Relaxed structures from a DFT study of interstitial O at the C core of the 90° Shockley partial in SiC (F-43m)

They can include metastable forms and reference structures, such as a clean host or a free molecule. Learned potentials proposed many of the starting structures, and made any amorphous part.

The defect in the perfect supercell (C288OSi288), relaxed in r2SCAN:
577
Lattice="16.0065 -15.0911 0 16.0065 15.0911 0 0 0 12.3218" pbc="T T T"
Si 16.007 -15.088 0.002
C 16.009 -13.199 0.001
Si 17.786 -12.576 0.001
C 12.454 -10.668 0.002
C 17.786 -10.689 0.001
Si 19.564 -10.065 0
Si 14.233 -10.049 0.001
C 8.891 -8.162 0.002
C 14.232 -8.166 0.001
C 19.565 -8.177 0
Si 21.344 -7.553 -0.001
Si 10.671 -7.538 0.001
Si 16.012 -7.542 0
C 10.671 -5.655 0.001
C 16.013 -5.658 -0.001
Si 7.11 -5.029 0.001
Si 12.452 -5.031 0
C 7.11 -3.146 0.001
C 12.452 -3.147 0
Si 3.549 -2.518 0.001
Si 8.89 -2.521 0.001
Si 14.232 -2.52 0
Si 24.872 -2.35 0.039
C 3.551 -0.633 0.001
C 8.891 -0.638 0.001
C 14.232 -0.637 0
C 19.568 -0.627 -0.001
C 30.235 -0.618 0
C 24.876 -0.499 0.042
Si 5.33 -0.009 0.001
Si 10.671 -0.014 0.001
Si 16.009 -0.004 0
Si 21.345 0.007 0.001
Si 26.682 0.061 0.01
C 5.33 1.875 0.001
C 10.672 1.868 0.001
C 16.008 1.881 0.001
C 21.343 1.894 0.002
C 26.68 1.934 0.007
Si 7.109 2.494 0.001
Si 12.453 2.492 0.002
Si 17.785 2.514 0.001
Si 23.117 2.54 0.006
Si 28.463 2.543 0.002
C 7.106 4.375 0.001
C 12.453 4.372 0.004
C 17.784 4.4 0.001
C 23.117 4.421 0.003
Si 8.887 4.985 0.004
Si 14.226 5.018 0.002
Si 19.561 5.032 0.002
Si 24.897 5.047 0.003
C 8.888 6.858 0.003
C 14.224 6.906 0.002
C 19.559 6.918 0.001
Si 10.698 7.407 0.047
Si 16 7.542 0.002
Si 21.337 7.55 0.002
C 15.997 9.429 0.001
C 21.337 9.435 0.001
Si 17.776 10.059 0.001
C 17.777 11.945 0.001
Si 14.215 12.579 0
C 10.707 9.223 0.065
Si 15.118 -12.571 1.541
C 15.119 -10.685 1.541
C 20.452 -10.695 1.54
Si 16.898 -10.059 1.541
Si 11.561 -10.047 1.543
C 11.561 -8.164 1.542
C 16.899 -8.174 1.54
C 22.233 -8.185 1.538
Si 8 -7.538 1.542
Si 13.341 -7.541 1.541
Si 18.678 -7.546 1.54
C 8 -5.655 1.542
C 13.342 -5.657 1.541
C 18.682 -5.66 1.538
C 24.015 -5.673 1.531
Si 25.794 -5.056 1.512
Si 9.78 -5.03 1.541
Si 15.122 -5.032 1.54
Si 20.462 -5.032 1.535
C 4.44 -3.145 1.541
C 9.781 -3.146 1.541
C 15.122 -3.147 1.54
C 20.462 -3.143 1.535
C 25.784 -3.133 1.514
Si 6.22 -2.519 1.541
Si 11.561 -2.522 1.541
Si 16.901 -2.517 1.539
Si 22.241 -2.512 1.534
Si 27.558 -2.503 1.53
C 0.886 -0.629 1.542
C 6.221 -0.635 1.541
C 11.562 -0.639 1.541
C 16.899 -0.632 1.54
C 22.233 -0.619 1.544
C 27.563 -0.612 1.538
Si 2.664 -0.002 1.541
Si 8.001 -0.011 1.541
Si 13.342 -0.012 1.541
Si 18.677 0 1.54
Si 29.343 0.01 1.539
C 2.666 1.884 1.541
C 8.001 1.871 1.542
C 13.342 1.871 1.543
C 18.675 1.886 1.541
C 29.345 1.897 1.54
Si 4.444 2.509 1.541
Si 9.782 2.492 1.543
Si 15.118 2.507 1.542
Si 20.452 2.52 1.542
Si 25.784 2.544 1.548
C 9.784 4.372 1.545
C 15.117 4.394 1.543
C 20.451 4.406 1.542
C 25.786 4.424 1.545
Si 6.224 5.019 1.54
Si 16.894 5.028 1.542
Si 22.227 5.043 1.544
C 16.892 6.914 1.542
C 22.227 6.926 1.543
Si 8.007 7.526 1.536
Si 13.338 7.53 1.547
Si 18.669 7.546 1.542
C 13.33 9.426 1.539
C 18.667 9.432 1.541
Si 15.106 10.058 1.54
Si 20.446 10.062 1.541
C 15.107 11.947 1.539
Si 16.887 12.575 1.54
Si 23.995 0.062 1.569
C 23.998 1.934 1.56
Si 11.572 4.977 1.56
C 11.582 6.839 1.579
Si 16.002 -15.09 3.081
C 16.005 -13.203 3.081
Si 17.784 -12.577 3.081
C 12.449 -10.682 3.081
C 17.785 -10.69 3.081
Si 14.229 -10.057 3.081
Si 19.564 -10.064 3.08
C 8.89 -8.164 3.083
C 14.23 -8.172 3.081
C 19.566 -8.177 3.079
Si 21.345 -7.551 3.078
Si 10.67 -7.54 3.082
Si 16.009 -7.546 3.08
C 10.671 -5.656 3.082
C 16.011 -5.661 3.079
C 21.348 -5.663 3.076
Si 7.109 -5.028 3.082
Si 12.451 -5.032 3.081
Si 17.791 -5.032 3.078
Si 23.127 -5.035 3.072
C 7.11 -3.144 3.081
C 12.452 -3.148 3.081
C 17.791 -3.146 3.078
C 23.126 -3.146 3.074
C 28.448 -3.141 3.075
Si 3.55 -2.516 3.081
Si 8.89 -2.52 3.081
Si 14.232 -2.522 3.08
Si 19.569 -2.516 3.077
Si 24.903 -2.512 3.071
C 3.553 -0.63 3.081
C 8.892 -0.637 3.081
C 14.232 -0.638 3.081
C 19.565 -0.629 3.081
C 24.895 -0.617 3.084
C 30.23 -0.625 3.08
Si 5.332 -0.004 3.081
Si 10.672 -0.013 3.082
Si 16.009 -0.005 3.08
Si 21.34 0.004 3.083
Si 26.674 0.011 3.081
C 5.334 1.881 3.081
C 10.674 1.87 3.083
C 16.009 1.881 3.081
C 21.34 1.893 3.084
C 26.674 1.898 3.082
Si 7.113 2.506 3.081
Si 12.456 2.49 3.088
Si 17.785 2.514 3.081
Si 23.112 2.541 3.093
Si 28.454 2.523 3.081
C 7.115 4.392 3.08
C 12.46 4.368 3.095
C 17.784 4.4 3.082
C 23.114 4.422 3.089
Si 8.895 5.015 3.08
Si 14.23 5.019 3.085
Si 19.561 5.033 3.082
Si 24.895 5.045 3.085
C 8.896 6.903 3.079
C 14.23 6.908 3.086
C 19.559 6.919 3.082
Si 10.676 7.528 3.083
Si 16.004 7.543 3.083
Si 21.337 7.552 3.082
C 10.67 9.424 3.075
C 16 9.431 3.081
C 21.336 9.436 3.082
Si 12.444 10.059 3.077
Si 17.778 10.06 3.081
C 17.777 11.947 3.081
Si 14.22 12.578 3.079
Si 15.115 -12.574 4.621
C 15.117 -10.688 4.621
C 20.453 -10.694 4.62
Si 11.559 -10.055 4.622
Si 16.896 -10.062 4.621
C 11.56 -8.17 4.621
C 16.898 -8.175 4.62
C 22.234 -8.181 4.619
Si 7.999 -7.537 4.622
Si 13.34 -7.545 4.621
Si 18.677 -7.548 4.62
C 8 -5.654 4.622
C 13.341 -5.66 4.621
C 18.679 -5.662 4.619
C 24.012 -5.666 4.615
Si 9.78 -5.03 4.621
Si 15.121 -5.034 4.62
Si 20.457 -5.034 4.617
Si 25.79 -5.036 4.615
C 4.44 -3.143 4.622
C 9.781 -3.146 4.621
C 15.122 -3.149 4.62
C 20.457 -3.146 4.618
C 25.787 -3.145 4.615
Si 6.22 -2.517 4.621
Si 11.562 -2.522 4.621
Si 16.9 -2.519 4.619
Si 22.234 -2.516 4.616
Si 27.564 -2.513 4.618
C 0.885 -0.628 4.622
C 6.222 -0.632 4.621
C 11.563 -0.639 4.621
C 16.898 -0.633 4.621
C 22.231 -0.628 4.621
C 27.563 -0.624 4.621
Si 2.664 -0.001 4.621
Si 8.002 -0.007 4.621
Si 13.343 -0.015 4.622
Si 18.675 -0.001 4.621
Si 24.008 0.007 4.624
Si 29.341 0.004 4.621
C 2.666 1.885 4.621
C 8.003 1.878 4.621
C 13.346 1.867 4.624
C 18.673 1.886 4.622
C 24.006 1.897 4.624
C 29.343 1.891 4.622
Si 4.445 2.511 4.621
Si 9.784 2.502 4.621
Si 15.12 2.506 4.622
Si 20.449 2.519 4.623
Si 25.785 2.525 4.622
C 9.785 4.389 4.62
C 15.12 4.394 4.623
C 20.449 4.406 4.623
C 25.785 4.411 4.622
Si 6.226 5.023 4.62
Si 11.564 5.014 4.622
Si 16.896 5.028 4.623
Si 22.224 5.046 4.624
C 11.563 6.904 4.623
C 16.894 6.915 4.623
C 22.225 6.928 4.623
Si 8.006 7.537 4.617
Si 13.338 7.541 4.622
Si 18.671 7.547 4.623
C 13.333 9.43 4.622
C 18.668 9.433 4.622
Si 15.11 10.06 4.622
Si 20.446 10.063 4.622
C 15.109 11.948 4.622
Si 16.888 12.576 4.622
Si 16.002 -15.09 6.162
C 16.004 -13.204 6.162
Si 17.783 -12.577 6.161
C 12.448 -10.684 6.162
C 17.785 -10.691 6.161
Si 14.228 -10.058 6.161
Si 19.564 -10.065 6.16
C 8.889 -8.165 6.161
C 14.229 -8.173 6.161
C 19.565 -8.178 6.16
Si 21.344 -7.552 6.159
Si 10.67 -7.541 6.161
Si 16.008 -7.547 6.16
C 10.671 -5.657 6.161
C 16.01 -5.661 6.16
C 21.345 -5.664 6.158
Si 7.109 -5.028 6.162
Si 12.451 -5.032 6.161
Si 17.789 -5.033 6.16
Si 23.122 -5.037 6.155
C 7.11 -3.144 6.161
C 12.452 -3.149 6.161
C 17.789 -3.147 6.16
C 23.122 -3.148 6.157
C 28.448 -3.141 6.164
Si 3.55 -2.516 6.162
Si 8.891 -2.519 6.161
Si 14.232 -2.523 6.161
Si 19.567 -2.517 6.158
Si 24.898 -2.517 6.155
C 3.553 -0.63 6.161
C 8.892 -0.635 6.161
C 14.232 -0.639 6.162
C 19.565 -0.63 6.16
C 24.897 -0.624 6.164
C 30.23 -0.626 6.162
Si 5.332 -0.004 6.161
Si 10.672 -0.012 6.16
Si 16.009 -0.006 6.161
Si 21.342 0.002 6.16
Si 26.674 0.008 6.161
C 5.334 1.882 6.161
C 10.674 1.872 6.159
C 16.009 1.88 6.162
C 21.34 1.891 6.161
C 26.674 1.895 6.162
Si 7.114 2.506 6.16
Si 12.454 2.496 6.159
Si 17.785 2.514 6.162
Si 23.115 2.533 6.158
Si 28.454 2.521 6.162
C 7.115 4.393 6.16
C 12.456 4.379 6.156
C 17.784 4.4 6.163
C 23.115 4.417 6.16
Si 8.895 5.016 6.159
Si 14.23 5.022 6.161
Si 19.561 5.033 6.163
Si 24.895 5.043 6.16
C 8.895 6.904 6.159
C 14.227 6.911 6.162
C 19.56 6.919 6.163
Si 10.673 7.532 6.158
Si 16.004 7.544 6.163
Si 21.337 7.553 6.163
C 10.668 9.425 6.162
C 15.998 9.432 6.164
C 21.336 9.437 6.163
Si 12.443 10.06 6.163
Si 17.777 10.061 6.163
C 17.777 11.947 6.163
Si 14.22 12.578 6.162
Si 15.117 -12.572 7.702
C 15.118 -10.686 7.702
C 20.452 -10.696 7.701
Si 16.896 -10.061 7.701
Si 11.56 -10.049 7.701
C 11.561 -8.166 7.701
C 16.898 -8.175 7.701
C 22.231 -8.186 7.7
Si 8 -7.538 7.701
Si 13.341 -7.542 7.701
Si 18.676 -7.548 7.7
C 8 -5.655 7.702
C 13.342 -5.658 7.701
C 18.679 -5.662 7.7
C 24.009 -5.676 7.695
Si 25.78 -5.05 7.705
Si 9.78 -5.03 7.701
Si 15.121 -5.032 7.701
Si 20.457 -5.034 7.7
C 25.783 -3.15 7.705
C 4.44 -3.144 7.702
C 9.781 -3.146 7.701
C 15.122 -3.148 7.701
C 20.456 -3.146 7.699
Si 6.22 -2.518 7.702
Si 11.562 -2.522 7.701
Si 16.9 -2.518 7.701
Si 22.233 -2.518 7.696
Si 27.558 -2.508 7.706
C 0.886 -0.629 7.701
C 6.221 -0.634 7.701
C 11.562 -0.638 7.7
C 16.899 -0.632 7.701
C 22.234 -0.625 7.7
C 27.562 -0.618 7.705
Si 2.664 -0.002 7.701
Si 8.001 -0.01 7.701
Si 13.342 -0.012 7.7
Si 18.677 -0.001 7.701
Si 24.002 0.039 7.689
Si 29.343 0.007 7.704
C 2.666 1.884 7.701
C 8.002 1.874 7.7
C 13.343 1.871 7.7
C 18.675 1.886 7.702
C 24.003 1.917 7.693
C 29.344 1.894 7.703
Si 4.444 2.509 7.701
Si 9.783 2.496 7.699
Si 15.119 2.507 7.702
Si 20.452 2.519 7.702
Si 25.785 2.538 7.698
C 9.784 4.378 7.697
C 15.118 4.394 7.702
C 20.451 4.406 7.702
C 25.786 4.42 7.699
Si 6.224 5.018 7.701
Si 11.567 4.995 7.692
Si 16.894 5.028 7.703
Si 22.227 5.042 7.701
C 11.571 6.873 7.682
C 16.892 6.915 7.703
C 22.227 6.925 7.702
Si 8.004 7.526 7.699
Si 13.338 7.537 7.701
Si 18.669 7.546 7.703
C 13.325 9.431 7.709
C 18.667 9.432 7.703
Si 15.106 10.06 7.705
Si 20.446 10.062 7.703
C 15.105 11.949 7.705
Si 16.887 12.576 7.703
Si 16.006 -15.088 9.241
C 16.008 -13.2 9.242
Si 17.785 -12.577 9.241
C 12.452 -10.671 9.241
C 17.785 -10.69 9.241
Si 14.232 -10.051 9.242
Si 19.562 -10.067 9.241
C 8.89 -8.163 9.242
C 14.232 -8.167 9.241
C 19.563 -8.179 9.24
Si 21.34 -7.557 9.239
Si 10.671 -7.539 9.242
Si 16.011 -7.543 9.241
C 10.671 -5.656 9.241
C 16.012 -5.658 9.241
C 21.348 -5.665 9.24
Si 23.133 -5.05 9.235
Si 7.11 -5.029 9.242
Si 12.451 -5.031 9.241
Si 17.791 -5.031 9.241
C 23.13 -3.151 9.239
C 7.11 -3.146 9.242
C 12.452 -3.147 9.241
C 17.791 -3.145 9.241
Si 3.55 -2.518 9.242
Si 8.89 -2.521 9.241
Si 14.232 -2.521 9.241
Si 19.569 -2.515 9.24
Si 24.869 -2.421 9.187
C 3.552 -0.632 9.242
C 8.891 -0.637 9.241
C 14.232 -0.637 9.241
C 19.568 -0.628 9.241
C 24.889 -0.55 9.225
C 30.234 -0.619 9.244
Si 5.331 -0.008 9.242
Si 10.671 -0.014 9.241
Si 16.009 -0.005 9.241
Si 21.345 0.006 9.241
Si 26.684 0.05 9.237
C 5.331 1.876 9.241
C 10.672 1.869 9.24
C 16.008 1.881 9.242
C 21.343 1.893 9.241
C 26.678 1.926 9.238
Si 7.111 2.497 9.241
Si 12.453 2.493 9.239
Si 17.786 2.514 9.242
Si 23.117 2.537 9.239
Si 28.462 2.539 9.242
C 7.109 4.38 9.24
C 12.454 4.374 9.236
C 17.784 4.4 9.243
C 23.117 4.419 9.241
Si 8.891 4.992 9.238
Si 14.227 5.019 9.241
Si 19.561 5.032 9.243
Si 24.897 5.046 9.241
C 8.89 6.872 9.236
C 14.224 6.907 9.242
C 19.559 6.918 9.243
Si 10.685 7.457 9.214
Si 16.001 7.542 9.243
Si 21.337 7.55 9.242
C 10.676 9.33 9.208
C 15.997 9.429 9.244
C 21.337 9.435 9.242
Si 17.776 10.059 9.243
C 17.776 11.946 9.243
Si 14.216 12.579 9.246
C 28.428 -3.134 9.257
Si 12.429 10.053 9.257
Si 15.13 -12.553 10.783
C 15.127 -10.672 10.782
C 20.444 -10.706 10.781
Si 16.902 -10.053 10.782
Si 11.562 -10.045 10.783
C 11.562 -8.163 10.782
C 16.902 -8.169 10.781
C 22.209 -8.217 10.781
Si 8 -7.538 10.783
Si 13.342 -7.54 10.782
Si 18.679 -7.544 10.781
C 23.979 -5.761 10.769
C 8 -5.655 10.782
C 13.342 -5.656 10.782
C 18.683 -5.658 10.78
Si 25.8 -5.476 10.801
Si 9.781 -5.03 10.782
Si 15.122 -5.031 10.781
Si 20.462 -5.03 10.779
C 4.44 -3.146 10.782
C 9.781 -3.146 10.782
C 15.122 -3.146 10.781
C 20.463 -3.142 10.779
C 25.78 -2.663 10.769
Si 6.219 -2.52 10.782
Si 11.561 -2.522 10.782
Si 16.901 -2.517 10.781
Si 22.243 -2.508 10.777
Si 27.613 -2.35 10.778
C 0.884 -0.63 10.783
C 6.22 -0.636 10.782
C 11.562 -0.638 10.781
C 16.9 -0.631 10.781
C 22.238 -0.618 10.781
C 27.613 -0.499 10.783
Si 2.663 -0.004 10.782
Si 8 -0.013 10.782
Si 13.342 -0.012 10.781
Si 18.678 0 10.781
Si 24.003 0.05 10.786
Si 29.376 0.061 10.784
C 2.663 1.881 10.782
C 8 1.87 10.782
C 13.342 1.871 10.781
C 18.676 1.887 10.782
C 24.005 1.926 10.782
C 29.366 1.934 10.783
Si 4.44 2.502 10.782
Si 9.781 2.49 10.781
Si 15.118 2.507 10.782
Si 20.453 2.52 10.783
Si 25.788 2.546 10.783
C 9.781 4.37 10.781
C 15.116 4.394 10.783
C 20.451 4.406 10.783
C 25.788 4.425 10.783
Si 6.213 4.997 10.782
Si 11.566 4.985 10.779
Si 16.893 5.027 10.783
Si 22.228 5.042 10.783
C 11.565 6.859 10.78
C 16.891 6.914 10.783
C 22.227 6.925 10.783
Si 7.973 7.457 10.78
Si 13.332 7.527 10.783
Si 18.669 7.545 10.783
C 13.326 9.419 10.782
C 18.667 9.431 10.783
Si 15.104 10.057 10.784
Si 20.446 10.061 10.783
C 15.106 11.946 10.783
Si 16.886 12.574 10.783
O 26.029 -3.969 11.198
C 21.357 -5.659 12.316
Si 17.792 -5.03 12.32
Si 23.146 -5.038 12.313
C 17.792 -3.144 12.32
C 23.148 -3.134 12.307
C 28.432 -3.133 12.307
Si 19.571 -2.514 12.319
Si 12.42 10.036 12.314
